DFT results

DFT (r2SCAN) predicts that Ta3CrAl2C2 (P3m1) has a volume per atom of 13.8 Å^3/atom.
r2SCAN+U+rVV10 gives Tl2WI2Cl4 (C2/m) a volume per atom of 30.5 Å^3/atom.
DFT (r2SCAN) predicts that ScAsTe (Pnma) has an average Sc Bader charge of 1.64 e, an average As Bader charge of -0.62 e and an average Te Bader charge of -1.02 e.
DFT (r2SCAN) predicts that cesium oxotetrafluorovanadate(V) (Pnma) has a number of 2p electrons per fluorine atom in filled states of 5.5 and a band center ε_2p − E_VBM of occupied F states of -1.70 eV.
hybrid DFT (HSE06) predicts that iron platinum (C2/m) has a calculated band gap of 0.00 eV. In experiments on FePt (P4/mmm), the band gap is 0 eV (metallic, no gap).
DFT (r2SCAN) predicts that Ba2AuZn3Ge4 (P-4m2) has an optical dielectric constant (real part, 633 nm) of 5.0 and an ε2 at 633 nm of 17.
DFT (r2SCAN) predicts that Na5Pu3O12 (P-62m) has an enthalpy of formation of -2.41 eV per atom.
DFT (r2SCAN) predicts that Y4NiPd3 (Pmm2) has a plasma frequency of 4.22 eV, an RMS Fermi velocity of 4.83 ×10⁵ m/s, a ρ0λ product of 14.3 ×10⁻¹⁶ Ω m², a ħω_p,min of 2.92 eV, a largest principal plasma frequency of 5.04 eV and an electrical resistivity times electron mean free path (ρ·λ) for transport along the best axis of 10.2 ×10⁻¹⁶ Ω m².
DFT (r2SCAN) gives DyCuOSe (P4/nmm) a density of states effective mass for electrons of 0.27 mₑ, a conduction band effective density of states Nc at 300 K of 3.5e+18 cm⁻³, a splitting between the lowest and second-lowest conduction bands of 0.56 eV, a hole effective mass of 0.83 mₑ, a hole DOS mass mdh of 2.5 mₑ and an effective DOS Nv (T = 300 K) of 9.7e+19 cm⁻³.
r2SCAN+rVV10 predicts that Cs4Na2BiSb (P-6m2) has an effective mass of conduction electrons within the a–b plane of 0.16 mₑ and a me*[001] of 0.24 mₑ.
r2SCAN+rVV10 gives Ba2Au2Bi (Immm) a magnitude of CQ(Bi) of 593 MHz and a highest ν_NQR(Bi) of 97.8 MHz.
DFT (r2SCAN) predicts that Nb3Cu (P4/nmm) (remark: metallic, and in good metals electrons carry most of the heat) has a K/μ of 4.37, a longitudinal sound velocity of 5.13 km/s, a shear wave velocity of 2.15 km/s, a Debye velocity of 2.43 km/s, a Debye temp. of 284 K and a glass limit of κ_lat of 0.81 W/(m K).
r2SCAN+rVV10 shifted to the HSE06 gap gives K3ClF2 (Immm) a lowest photon energy with direct absorption coefficient α_dir ≥ 1 μm⁻¹ of 6.92 eV, a calculated offset of the absorption onset above the band gap of 0.23 eV, a lowest photon energy with direct absorption coefficient α_dir ≥ 10 μm⁻¹ of 7.67 eV, a direct optical absorption coefficient α at λ = 589 nm of 0.00 per μm and a maximum theoretical PV efficiency for a 0.5-micrometer-thick absorber (direct absorption only) of 0.0 %.
r2SCAN+U+rVV10 predicts that Co(PF6)2 (P-1) has an elastic stiffness constant C11 of 52.5 GPa, an elastic stiffness constant C12 of 16.6 GPa, an elastic stiffness constant C13 of 14.8 GPa, an elastic stiffness constant C22 of 82.8 GPa, an elastic stiffness constant C23 of 19.5 GPa and an elastic stiffness constant C33 of 40.9 GPa.
r2SCAN+U+rVV10 predicts that Cs6VCl8 (Fm-3m) has a volume per atom of 40.8 Å^3/atom.
DFT (r2SCAN) predicts that ordered TiGa0.2Al0.8 (P4/mmm) has a number of 3p electrons per aluminum atom in filled states of 2.4 and a centre of gravity of the occupied Al 3p states with respect to the Fermi energy of -2.98 eV.
DFT (r2SCAN) gives Ti4Nb4Mo3 (C2/m) a maximum ρλ over the transport axes of 16.4 ×10⁻¹⁶ Ω m².
r2SCAN+rVV10 predicts that U2VSe6 (C2/m) has a D(EF) with spin-orbit interaction of 0.27 per eV per atom.
DFT (r2SCAN) predicts that Zr4GaSi (I422) has a shear modulus of 78.0 GPa, a tensile modulus of 193 GPa, a Poisson's coefficient ν of 0.23, a ρ_calc of 6.44 g/cm^3, a B of 120 GPa and a universal anisotropy of 0.24.
DFT (r2SCAN) gives Zr6In5Al (Immm) a reflectivity for light of wavelength 450 nm of 46 %, a reflectivity for light of wavelength 550 nm of 45 %, a reflectivity for light of wavelength 633 nm of 48 % and a reflectivity for light of wavelength 650 nm of 49 %.
DFT (r2SCAN) predicts that La2Pd4Sn3Sb (P-4m2) has a Sb-5p N(EF) per eV per Sb atom of 0.35.
DFT (r2SCAN) gives Ca2Cu3AgAs4 (P-4m2) a number of 3d electrons per copper atom in filled states of 9.7, a centre of gravity of the occupied Cu 3d states with respect to the Fermi energy of -3.22 eV, a number of 4d electrons per silver atom in filled states of 9.8, a centre of gravity of the occupied Ag 4d states with respect to the Fermi energy of -5.12 eV, a number of 4s electrons per arsenic atom in filled states of 1.8 and a centre of gravity of the occupied As 4s states with respect to the Fermi energy of -11.20 eV.
DFT (r2SCAN) predicts that osmium dioxide (Pa-3) has a C_abs/V of a small sphere in water (400–700 nm) of 44 μm²/μm³ and a C_abs/V of a small sphere in water (700–1350 nm) of 3.7 μm²/μm³.
DFT (r2SCAN) gives Zr5TaFe4 (P4/mmm) a ⟨V_Bader⟩(Zr) of 14.8 Å3, a ⟨V_Bader⟩(Ta) of 24.3 Å3 and a ⟨V_Bader⟩(Fe) of 18.1 Å3.